r2SCAN+D3(BJ) gives Pt2 Se10 Sn2 Ta1 [P-3m1, #164] (-0.8% [1-100] uniaxial strain) an average volume per atom of 23.4 Å^3/atom.
MACE-MPA-0 (machine-learned potential) gives Bi1 I6 In1 K2 [R3, #146] an elastic tensor component C44 of 5.56 GPa, a Poisson's ratio (Hill) of 0.356, an isotropic aggregate V_P of 2.143 km s⁻¹, a polycrystalline shear wave velocity of 1.013 km s⁻¹ and a Θ_D (elastic) of 92.43 K.
r2SCAN predicts that Ag1 Sn1 [P6_3/mmc, #194] has an average volume per atom of 23.1 Å^3/atom.
PET-MAD-S 1.6+D3(BJ) (machine-learned potential) predicts that Bi2 O1 S2 [P4/nmm, #129] has an average volume per atom of 21.6 Å^3/atom.
GLLB-SC gives ScInGaAlAs4 [Pm] (at 2 GPa) an orientationally averaged effective hole mass (harmonic average) of 0.195 mₑ.
SCAN predicts that La1 O3 [Cmcm, #63] (remark: doubtful: it includes the strain energy of another functional's geometry) has an E_f of -2.38 eV atom⁻¹.
PBEsol predicts that C3 N2 Ti3 V2 [I4/mmm, #139] (fixed Hf3V2C3N2 cell) has a DOS within ~0.2 eV of E_F of 0.540 states/eV per atom.
r2SCAN gives Ca1 Ge1 Hg1 [P6_3mc, #186] a reflectance R at λ = 589 nm of 59.51 %, a n at 589 nm of 5.451, an optical extinction coefficient at a wavelength of 589 nm of 3.498, a n at 193 nm of 0.992 and an optical extinction coefficient at a wavelength of 193 nm of 1.865.
LDA predicts that Be1 Cu2 Se4 Si1 [Amm2, #38] has a calculated energy gap of 0.00 eV.
HSE06 predicts that Al3 B5 P1 Sb7 [Pmm2, #25] (remark: doubtful: it includes the strain energy of another functional's geometry) has an E_f of 0.21 eV atom⁻¹.
r2SCAN gives Ca2 Cd1 In6 [P-3m1, #164] (remark: without LO-TO splitting) an ω_max(Γ) of 164 cm^-1.
r2SCAN gives V2FeCo3 [C2] (+1.5% biaxial strain in the (001) plane) (remark: doubtful) a DOS within ~0.2 eV of E_F of 0.937 states/eV per atom, a spin polarization around the Fermi energy of -29.68 % and a maximum local spin moment of 2.496 Bohr magnetons.
SevenNet-0+D3(BJ) (machine-learned potential) gives carbon ditelluride [R-3m, #166] (remark: doubtful: it relaxed to a cell whose proportions differ from the given one's by over 8%) a bulk modulus of 21 GPa.
optB88-vdW gives TaPtS4 [P2/m] (at 0.5 GPa) an average volume per atom of 19.8 Å^3/atom.
HSE06 predicts that Ir2CoRuSi2 [P3m1] has a DOS within ~0.4 eV of E_F of 0.401 states/eV per atom.
HSE06 predicts that Al1 In2 Sb3 [Cmcm, #63] (remark: doubtful: it includes the strain energy of another functional's geometry) has an E_f of 0.01 eV atom⁻¹.
optPBE-vdW predicts that Pd6NiSn [P4/mmm] has an E_f of -0.19 eV atom⁻¹.
MN15-L predicts that Hf4 Se8 Te2 Ti1 [P3m1, #156] has a DOS within ~0.4 eV of E_F of 0.240 states/eV per atom.
MACE-MPA-0 (machine-learned potential) predicts that Al1 Ga1 Rh2 V2 [P-6m2, #187] has an E_f of -0.49 eV atom⁻¹.
mTASK predicts that Ag1 Al1 Ba1 F6 [P312, #149] (under an applied pressure of 6 GPa) has a strong optical absorption onset E_onset at 10 μm⁻¹ of 9.517 eV, a reflectance R at λ = 589 nm of 2.658 %, a n at 589 nm of 1.390, an optical extinction coefficient at a wavelength of 589 nm of 0.000, a n at 193 nm of 1.453 and an optical extinction coefficient at a wavelength of 193 nm of 0.004.
HSE06 predicts that CdZnGeSe4 [I-4] (-1.5% biaxial strain in the (001) plane) has a (001) out-of-plane strain of 1.537 %.
r2SCAN gives SrZnSn [P-6m2] (on the lattice of SrAgSn) (remark: doubtful) an average band velocity magnitude at E_F of 6.557 10⁵ m/s.
MEAM (force field) predicts that Pd2 Ti1 [I4/mmm, #139] has an average volume per atom of 15.1 Å^3/atom.
r2SCAN predicts that hexagonal Laves phase Mn2Co3Ge (-1.5% equibiaxial strain in (11-20)) has a (11-20) out-of-plane strain of 1.056 %.